We ran PET-OMAD-S (machine-learned potential) on the (112̄0) surface of rhombohedral AgPdLaMg in R3m (4.6-Å-thick slab) and found that its surface energy is 0.89 J/m². We ran LDA on the (110) surface of orthorhombic Au₄Si in C222₁ (14.0-Å-thick slab) (remark: doubtful: it includes the strain energy of another functional's geometry) and found that its surface energy is 1.34 J/m². When the (112̄0) surface of hexagonal Ni₂PdCo in P6̄m2 (7.7-Å-thick slab) is calculated with HSE06 (remark: doubtful: it includes the strain energy of another functional's geometry), the surface energy is 0.92 J/m². When the (001) surface of ScSbO4 in P21/c (5.3 Å film) is calculated with MACE-MPA-0 (machine-learned potential), the surface energy is 1.17 J/m². When the (110) surface of tetragonal Mo₄VTa₅ in P4/mmm (9.0-Å-thick slab) is calculated with HSE06 (remark: doubtful: it includes the strain energy of another functional's geometry), the surface energy is 2.83 J/m². We ran r2SCAN on the (11-20) surface of SrNiCuSi in R3m (10.1 Å film) and found that its surface energy is 1.22 J/m². We ran HSE06 on the (101̄0) surface of hexagonal Laves phase Re₂Lu (4.6-Å-thick slab) (remark: doubtful: it includes the strain energy of another functional's geometry) and found that its surface energy is 2.55 J/m². When the (110) surface of cubic NiIrScMg in F4̄3m (6.6-Å-thick slab) is calculated with r2SCAN+rVV10, the surface energy is 1.93 J/m². We ran optB88-vdW on the (311) surface of L12 Co₃Ta in Pm3̄m (4.3-Å-thick slab) (remark: doubtful: it includes the strain energy of another functional's geometry) and found that its surface energy is 3.16 J/m². When the (110) surface of cubic GaCu₂Zr in Fm3̄m (4.3-Å-thick slab) is calculated with rev-vdW-DF2 (remark: doubtful: it includes the strain energy of another functional's geometry), the surface energy is 1.61 J/m². When the (112̄0) surface of trigonal AlCuPt in P3̄m1 (6.4-Å-thick slab) is calculated with HSE06 (remark: doubtful: it includes the strain energy of another functional's geometry), the surface energy is 1.46 J/m². When the (112̄0) surface of trigonal Zn₂BeSe₂Te in P3m1 (6.0-Å-thick slab) is calculated with r2SCAN+D3(BJ), the surface energy is 0.59 J/m².